{"formula": "the aqueous conversion of [Bi(NH2OH)2(H2O)6]³⁺ (distorted dodecahedral, singlet, ligand bound by 2 O on N, protonated at amine N ×2) to [Bi(NH2OH)2(H2O)5]³⁺ (capped trigonal prismatic, singlet, ligand bound by 2 O on N, protonated at amine N ×2)", "case": "balanced by liquid water; ligand, in any protonation state: hydroxylamine", "xc": "PBE0-D3(BJ)/SMD//B3LYP-D4 with no outer waters", "remark": "not checked against measurements", "standard Gibbs energy change at 25 °C [kJ mol⁻¹]": -5.8}
{"formula": "aqueous conversion of [CoI2(H2O)4] (octahedral, quartet) to [CoI2(H2O)2] (tetrahedral, quartet)", "case": "balanced by liquid water", "xc": "r2SCAN-D4/SMD//B3LYP-D4 with no outer waters", "remark": "not checked against measurements", "standard Gibbs energy change at 25 °C [kJ mol⁻¹]": -7.2}
{"formula": "aqueous conversion of [LaCl2(OH)(H2O)4] (distorted pentagonal bipyramidal, singlet) to [LaCl2(OH)(H2O)5] (dodecahedral, singlet)", "case": "balanced by liquid water", "xc": "PBE0-D3(BJ)/SMD//B3LYP-D4 with no outer waters", "remark": "not checked against measurements", "standard Gibbs energy change at 25 °C [kJ mol⁻¹]": 7.2}
{"formula": "the aqueous conversion of [Sc(SO4)(OH)(H2O)5] (pentagonal bipyramidal, singlet, ligand bound by 1 sulfuryl O) to [Sc(SO4)(OH)(H2O)4] (octahedral, singlet, ligand bound by 1 sulfuryl O)", "case": "balanced by liquid water; ligand, in any protonation state: sulfate", "xc": "ωB97M-V/SMD//B3LYP-D4 with no outer waters", "remark": "not checked against measurements", "standard Gibbs energy change at 25 °C [kJ mol⁻¹]": -17.2}
{"formula": "aqueous conversion of [Ni(C3H4N2)2(OH)(H2O)3]⁺ (octahedral, triplet, ligand bound by 2 ring N, protonated at ring N ×2) to [Ni(C3H3N2)(C3H4N2)(H2O)4]⁺ (octahedral, triplet, ligand bound by 2 ring N, protonated at ring N)", "case": "balanced by liquid water; ligand, in any protonation state: pyrazole", "xc": "LC-ωPBE-D3(BJ)/SMD//B3LYP-D4 with no outer waters", "remark": "not checked against measurements", "standard Gibbs energy change at 25 °C [kJ mol⁻¹]": -0.6}
{"formula": "the aqueous conversion of [La(C6H5O7)(OH)(H2O)5]⁻ (square antiprismatic, singlet, ligand bound by 2 carboxyl O, protonated at alcohol O) to [La(C6H5O7)(OH)(H2O)3]⁻ (pentagonal bipyramidal, singlet, ligand bound by 1 alcohol OH and 2 carboxyl O, protonated at coordinated alcohol O)", "case": "balanced by liquid water; ligand, in any protonation state: citrate", "xc": "ωB97M-V/SMD//B3LYP-D4 with no outer waters", "remark": "not checked against measurements", "standard Gibbs energy change at 25 °C [kJ mol⁻¹]": -18.7}
{"formula": "the aqueous conversion of [VO2(C2H4O2)2(H2O)2]⁺ (distorted octahedral, singlet, ligand bound by 2 carboxyl O, protonated at carboxyl O ×2) to [VO(C2H3O2)2(H2O)2]⁺ (pentagonal bipyramidal, singlet, ligand bound by 4 carboxyl O)", "case": "balanced by liquid water; ligand, in any protonation state: acetate", "xc": "LC-ωPBE-D3(BJ)/SMD//B3LYP-D4 with no outer waters", "remark": "not checked against measurements", "standard Gibbs energy change at 25 °C [kJ mol⁻¹]": 6.8}
{"formula": "aqueous conversion of [Ca(C3H3O4)(H2O)6]⁺ (dodecahedral, singlet, ligand bound by 2 carboxyl O, protonated at carboxyl O) to [Ca(C3H3O4)(H2O)5]⁺ (pentagonal bipyramidal, singlet, ligand bound by 2 carboxyl O, protonated at carboxyl O)", "case": "balanced by liquid water; ligand, in any protonation state: malonate", "xc": "PBE0-D3(BJ)/SMD//B3LYP-D4 with no outer waters", "remark": "not checked against measurements", "standard Gibbs energy change at 25 °C [kJ mol⁻¹]": 9.3}
{"formula": "aqueous conversion of [Ga(C2H3N3)2(OH)(H2O)3]²⁺ (octahedral, singlet, ligand bound by 2 ring N, protonated at ring N ×2) to [Ga(C2H3N3)2(OH)(H2O)2]²⁺ (trigonal bipyramidal, singlet, ligand bound by 2 ring N, protonated at ring N ×2)", "case": "balanced by liquid water; ligand, in any protonation state: 1,2,4-triazole", "xc": "r2SCAN-D4/SMD//B3LYP-D4 with no outer waters", "remark": "not checked against measurements", "standard Gibbs energy change at 25 °C [kJ mol⁻¹]": 13.9}
{"formula": "aqueous conversion of [Ce(C4H5NO4)(H2O)6]⁺ (tricapped trigonal prismatic, doublet, ligand bound by 1 amine N and 2 carboxyl O) to [Ce(C4H6NO4)(OH)(H2O)5]⁺ (capped octahedral, doublet, ligand bound by 1 carboxyl O, protonated at amine N)", "case": "balanced by liquid water; ligand, in any protonation state: iminodiacetate", "xc": "ωB97M-V/SMD//B3LYP-D4 with no outer waters", "remark": "not checked against measurements; a structure keeps a stray imaginary mode", "standard Gibbs energy change at 25 °C [kJ mol⁻¹]": 41.4}
{"formula": "the aqueous conversion of [TeO2(C6H4O2)(OH)2]²⁻ (octahedral, singlet, ligand bound by 2 phenolic O) to [TeO2(C6H5O2)(OH)3]²⁻ (octahedral, singlet, ligand bound by 1 phenolic O, protonated at phenolic O)", "case": "balanced by liquid water; ligand, in any protonation state: catecholate", "xc": "ωB97M-V/SMD//B3LYP-D4 with no outer waters", "remark": "not checked against measurements", "standard Gibbs energy change at 25 °C [kJ mol⁻¹]": 29.3}
{"formula": "aqueous conversion of [Y(C6H6O7)(H2O)5]⁺ (square antiprismatic, singlet, ligand bound by 1 alcohol OH and 2 carboxyl O, protonated at carboxyl O and coordinated alcohol O) to [Y(C6H6O7)(H2O)6]⁺ (square antiprismatic, singlet, ligand bound by 2 carboxyl O, protonated at alcohol O and carboxyl O)", "case": "balanced by liquid water; ligand, in any protonation state: citrate", "xc": "r2SCAN-D4/SMD//B3LYP-D4 with no outer waters", "remark": "not checked against measurements", "standard Gibbs energy change at 25 °C [kJ mol⁻¹]": 4.6}
{"formula": "the aqueous conversion of [Cr(C10H12N2O8)]⁻ (distorted octahedral, quartet, ligand bound by 2 amine N and 4 carboxyl O) to [Cr(C10H12N2O8)(H2O)]⁻ (octahedral, quartet, ligand bound by 2 amine N and 3 carboxyl O)", "case": "balanced by liquid water; ligand, in any protonation state: ethylenediaminetetraacetate", "xc": "PBE0-D3(BJ)/SMD//B3LYP-D4 with no outer waters", "remark": "not checked against measurements", "standard Gibbs energy change at 25 °C [kJ mol⁻¹]": 20.8}
{"formula": "aqueous conversion of [MoO(C5H7O2)(OH)2(H2O)] (octahedral, doublet, ligand bound by 2 carbonyl O) to [MoO(C5H7O2)(OH)2] (square pyramidal, doublet, ligand bound by 2 carbonyl O)", "case": "balanced by liquid water; ligand, in any protonation state: acetylacetonate", "xc": "ωB97M-V/SMD//B3LYP-D4 with 12 explicit outer waters and a learned potential's vibrations", "remark": "not checked against measurements; unsure by about 10 kJ/mol", "standard Gibbs energy change at 25 °C [kJ mol⁻¹]": 32.0}
{"formula": "aqueous conversion of [Co(C2H5O7P2)(H2O)3] (octahedral, quintet, ligand bound by 1 alcohol O and 2 phosphoryl O, protonated at phosphoryl O ×2) to [Co(C2H5O7P2)(H2O)3] (octahedral, singlet, ligand bound by 1 alcohol O and 2 phosphoryl O, protonated at phosphoryl O ×2)", "case": "ligand, in any protonation state: 1-hydroxyethane-1,1-diphosphonate", "xc": "ωB97M-V/SMD//B3LYP-D4 with no outer waters", "remark": "not checked against measurements; a ligand is largely a radical, so the oxidation state is only formal", "standard Gibbs energy change at 25 °C [kJ mol⁻¹]": 8.8}
{"formula": "the aqueous conversion of [Ce(C5H7NO4)(H2O)5]⁺ (square antiprismatic, doublet, ligand bound by 1 amine N and 2 carboxyl O) to [Ce(C5H7NO4)(H2O)6]⁺ (tricapped trigonal prismatic, doublet, ligand bound by 1 amine N and 2 carboxyl O)", "case": "balanced by liquid water; ligand, in any protonation state: L-glutamate", "xc": "r2SCAN-D4/SMD//B3LYP-D4 with no outer waters", "remark": "not checked against measurements; Ce's f orbital was held fixed, which can move it by several kJ/mol", "standard Gibbs energy change at 25 °C [kJ mol⁻¹]": -0.3}
{"formula": "aqueous conversion of [WO2(C4H4O5)(OH)]⁻ (distorted octahedral, singlet, ligand bound by 1 alcohol O and 2 carboxyl O, protonated at carboxyl O) to [WO(C4H3O5)(OH)2]⁻ (octahedral, singlet, ligand bound by 1 alcohol O and 2 carboxyl O)", "case": "balanced by liquid water; ligand, in any protonation state: L-malate", "xc": "ωB97M-V/SMD//B3LYP-D4 with no outer waters", "remark": "not checked against measurements", "standard Gibbs energy change at 25 °C [kJ mol⁻¹]": 3.8}
{"formula": "the aqueous conversion of [Cu(C4H2O4)(H2O)2]⁻ (T-shaped, singlet, ligand bound by 1 carboxyl O) to [Cu(C4H2O4)(H2O)]⁻ (T-shaped, singlet, ligand bound by 2 carboxyl O)", "case": "balanced by liquid water; ligand, in any protonation state: maleate", "xc": "LC-ωPBE-D3(BJ)/SMD//B3LYP-D4 with no outer waters", "remark": "not checked against measurements", "standard Gibbs energy change at 25 °C [kJ mol⁻¹]": -9.9}
{"formula": "the aqueous conversion of [Ge(H3SiO4)2(OH)3]⁻ (trigonal bipyramidal, singlet, ligand bound by 2 O, protonated at O ×6) to [Ge(H2SiO4)(H3SiO4)(OH)2]⁻ (tetrahedral, singlet, ligand bound by 2 O, protonated at O ×5)", "case": "balanced by liquid water; ligand, in any protonation state: silicate", "xc": "LC-ωPBE-D3(BJ)/SMD//B3LYP-D4 with no outer waters", "remark": "not checked against measurements", "standard Gibbs energy change at 25 °C [kJ mol⁻¹]": -1.2}
{"formula": "aqueous conversion of [Ti(C6H6O7)(OH)(H2O)2]⁺ (distorted octahedral, singlet, ligand bound by 1 alcohol O and 2 carboxyl O, protonated at carboxyl O ×2) to [Ti(C6H7O7)(OH)2(H2O)2]⁺ (octahedral, singlet, ligand bound by 1 alcohol OH and 1 carboxyl O, protonated at carboxyl O ×2 and coordinated alcohol O)", "case": "balanced by liquid water; ligand, in any protonation state: citrate", "xc": "PBE0-D3(BJ)/SMD//B3LYP-D4 with no outer waters", "remark": "not checked against measurements", "standard Gibbs energy change at 25 °C [kJ mol⁻¹]": 13.4}
{"formula": "aqueous conversion of [Hf(C6H12NO3)(OH)(H2O)2] (capped octahedral, singlet, ligand bound by 3 alcohol O and 1 amine N) to [Hf(C6H13NO3)(OH)2] (octahedral, singlet, ligand bound by 2 alcohol O, 1 alcohol OH and 1 amine N, protonated at coordinated alcohol O)", "case": "balanced by liquid water; ligand, in any protonation state: triethanolamine", "xc": "ωB97M-V/SMD//B3LYP-D4 with no outer waters", "remark": "not checked against measurements", "standard Gibbs energy change at 25 °C [kJ mol⁻¹]": 1.8}
{"formula": "the aqueous conversion of [Ba(C2H3O2)(H2O)8]⁺ (tricapped trigonal prismatic, singlet, ligand bound by 1 carboxyl O) to [Ba(C2H3O2)(H2O)7]⁺ (tricapped trigonal prismatic, singlet, ligand bound by 2 carboxyl O)", "case": "balanced by liquid water; ligand, in any protonation state: acetate", "xc": "ωB97M-V/SMD//B3LYP-D4 with no outer waters", "remark": "not checked against measurements", "standard Gibbs energy change at 25 °C [kJ mol⁻¹]": -6.6}
{"formula": "aqueous conversion of [TiO(C3H4O3)(OH)2]²⁻ (distorted trigonal bipyramidal, singlet, ligand bound by 1 alcohol O and 1 carboxyl O) to [Ti(C3H4O3)(OH)4]²⁻ (octahedral, singlet, ligand bound by 1 alcohol O and 1 carboxyl O)", "case": "balanced by liquid water; ligand, in any protonation state: L-lactate", "xc": "r2SCAN-D4/SMD//B3LYP-D4 with no outer waters", "remark": "not checked against measurements", "standard Gibbs energy change at 25 °C [kJ mol⁻¹]": 6.8}
{"formula": "the aqueous conversion of [Sn(C2H8N2)(C2H9N2)(OH)]²⁺ (distorted seesaw, singlet, ligand bound by 3 amine N, protonated at amine N) to [Sn(C2H8N2)2]²⁺ (seesaw, singlet, ligand bound by 4 amine N)", "case": "balanced by liquid water; ligand, in any protonation state: ethylenediamine", "xc": "r2SCAN-D4/SMD//B3LYP-D4 with no outer waters", "remark": "not checked against measurements", "standard Gibbs energy change at 25 °C [kJ mol⁻¹]": -11.3}
{"formula": "aqueous conversion of [La(C6H6O7)(H2O)7]⁺ (capped square antiprismatic, singlet, ligand bound by 2 carboxyl O, protonated at alcohol O and carboxyl O) to [La(C6H6O7)(H2O)5]⁺ (dodecahedral, singlet, ligand bound by 1 alcohol OH and 2 carboxyl O, protonated at carboxyl O and coordinated alcohol O)", "case": "balanced by liquid water; ligand, in any protonation state: citrate", "xc": "ωB97M-V/SMD//B3LYP-D4 with no outer waters", "remark": "not checked against measurements", "standard Gibbs energy change at 25 °C [kJ mol⁻¹]": -15.9}
{"formula": "the aqueous conversion of [Mn(C2H8N2)(OH)(H2O)2]⁺ (distorted trigonal bipyramidal, sextet, ligand bound by 2 amine N) to [Mn(C2H8N2)(OH)(H2O)]⁺ (tetrahedral, sextet, ligand bound by 2 amine N)", "case": "balanced by liquid water; ligand, in any protonation state: ethylenediamine", "xc": "PBE0-D3(BJ)/SMD//B3LYP-D4 with no outer waters", "remark": "not checked against measurements", "standard Gibbs energy change at 25 °C [kJ mol⁻¹]": 4.3}
{"formula": "the aqueous conversion of [Cu(C3H4N2)3(H2O)2]²⁺ (square pyramidal, doublet, ligand bound by 3 ring N, protonated at ring N ×3) to [Cu(C3H4N2)3(H2O)3]²⁺ (octahedral, doublet, ligand bound by 3 ring N, protonated at ring N ×3)", "case": "balanced by liquid water; ligand, in any protonation state: imidazole", "xc": "LC-ωPBE-D3(BJ)/SMD//B3LYP-D4 with no outer waters", "remark": "not checked against measurements", "standard Gibbs energy change at 25 °C [kJ mol⁻¹]": 11.2}
{"formula": "aqueous conversion of [Pt(SO4)(OH)2(H2O)3] (octahedral, singlet, ligand bound by 1 sulfuryl O) to [Pt(HSO4)(OH)3(H2O)2] (octahedral, singlet, ligand bound by 1 sulfuryl O, protonated at sulfuryl O)", "case": "balanced by liquid water; ligand, in any protonation state: sulfate", "xc": "PBE0-D3(BJ)/SMD//B3LYP-D4 with no outer waters", "remark": "not checked against measurements", "standard Gibbs energy change at 25 °C [kJ mol⁻¹]": 4.1}
{"formula": "aqueous conversion of [MoO2(C3H2O4)(C3H3O4)(OH)]²⁻ (octahedral, singlet, ligand bound by 3 carboxyl O, protonated at carboxyl O) to [MoO2(C3H2O4)2]²⁻ (octahedral, singlet, ligand bound by 4 carboxyl O)", "case": "balanced by liquid water; ligand, in any protonation state: malonate", "xc": "ωB97M-V/SMD//B3LYP-D4 with 12 explicit outer waters and a learned potential's vibrations", "remark": "not checked against measurements; unsure by about 10 kJ/mol", "standard Gibbs energy change at 25 °C [kJ mol⁻¹]": 5.0}
{"formula": "aqueous conversion of [Ce(C9H6NO)(H2O)6]²⁺ (square antiprismatic, doublet, ligand bound by 1 phenolic O and 1 ring N) to [Ce(C9H6NO)(H2O)7]²⁺ (dodecahedral, doublet, ligand bound by 1 phenolic O)", "case": "balanced by liquid water; ligand, in any protonation state: 8-hydroxyquinolinate", "xc": "ωB97M-V/SMD//B3LYP-D4 with no outer waters", "remark": "not checked against measurements", "standard Gibbs energy change at 25 °C [kJ mol⁻¹]": 20.0}
{"formula": "aqueous conversion of [ReO3(H2PO4)(H2O)2] (distorted octahedral, singlet, ligand bound by 1 phosphoryl O, protonated at phosphoryl O ×2) to [ReO3(H2PO4)(H2O)] (trigonal bipyramidal, singlet, ligand bound by 1 phosphoryl O, protonated at phosphoryl O ×2)", "case": "balanced by liquid water; ligand, in any protonation state: phosphate", "xc": "PBE0-D3(BJ)/SMD//B3LYP-D4 with no outer waters", "remark": "not checked against measurements", "standard Gibbs energy change at 25 °C [kJ mol⁻¹]": 6.0}
{"formula": "aqueous conversion of [Fe(C4H5O6)(H2O)4]⁺ (octahedral, quintet, ligand bound by 1 alcohol OH and 1 carboxyl O, protonated at alcohol O, carboxyl O and coordinated alcohol O) to [Fe(C4H5O6)(H2O)5]⁺ (octahedral, quintet, ligand bound by 1 carboxyl O, protonated at alcohol O ×2 and carboxyl O)", "case": "balanced by liquid water; ligand, in any protonation state: L-tartrate", "xc": "ωB97M-V/SMD//B3LYP-D4 with 12 explicit outer waters and a learned potential's vibrations", "remark": "not checked against measurements; unsure by about 10 kJ/mol", "standard Gibbs energy change at 25 °C [kJ mol⁻¹]": 17.0}